{"compound": "interstitial H in amorphous In-Mg oxide (In:Mg = 5:1)", "system": "mean over sites", "method": "r2SCAN", "remark": "a learned potential made the glass; not checked against measurements; the RPA puts such levels lower in energy; some of its traps are shallow in r2SCAN, and may ionise in a larger cell", "(1+/1-) charge transition level below the CBM [eV]": -1.14, "+1/-1 defect level depth below the conduction band edge (positive = below E_C), after any hop to a lower-energy site in each charge state [eV]": -1.16}
{"compound": "O_i in a-In-Zn-O (In:Zn = 2:1)", "system": "at a site where it rests at charge 0 as a peroxide ion, with O bonded to Zn at 2.02 Å, In at 2.31 Å, and O bonded to In at 2.12 Å, Zn at 2.15 Å, Zn at 2.16 Å", "method": "DD-PBE0", "remark": "a learned potential made the glass; not checked against measurements, and a related check on crystals missed; a single hole may be bound too weakly; one site in one model; includes a lasting rearrangement of the glass; a lower form of another sort isn't counted", "(1-/2-) charge transition level below the CBM [eV]": 1.30, "(1-/2-) charge transition level above the VBM [eV]": 1.18}
{"compound": "fluorine substituting for oxygen in amorphous gallium zinc oxide with Ga:Zn = 5:1", "system": "O site originally coordinated by three Ga atoms at 1.85, 1.86 and 1.96 Å", "method": "HISS", "remark": "a learned potential made the glass; not checked against measurements; one site in one model; one of its charges may have a lower form; may include the glass's own relaxation; includes a lasting rearrangement of the glass", "(1+/1-) charge transition level below the CBM [eV]": -0.02}
{"compound": "CuAu-ordered GaAlAs2", "space_group": "P-4m2", "system": "S on As's site, an ordered alloy", "method": "DD-RSH-CAM", "remark": "a less sure level; may be too deep; this method missed its lab check", "(1+/0) charge transition level below the CBM [eV]": 0.19}
{"compound": "2H-molybdenum disulfide", "space_group": "#194", "system": "Mo-site Pt", "method": "DD-RSH-CAM", "remark": "spin-orbit coupling matters here, and is left out; less sure for a partly filled d or f shell; a charge may not be stable", "(1-/2-) charge transition level below the CBM [eV]": 0.02}